Crystal, System, Theory, Remark, Oxygen-17 quadrupolar coupling C_Q [MHz]
amorphous In-Ga-O with In:Ga = 3:1, "O atom (bonded to 2 In and 2 Ga; 2.46 Å from the defect) at an O vacancy holding two H (charge +2; as one H on metal and a hydroxyl; the missing O was bonded to 3 In and 1 Ga; nearest metals Ga at 2.0 Å, In at 2.1 Å, In at 2.2 Å, In at 2.4 Å and In at 3.6 Å)", HSE06 on r2SCAN geometries, "such values missed their lab check; a learned potential made the glass; the sign means little, as η is near 1", 3.43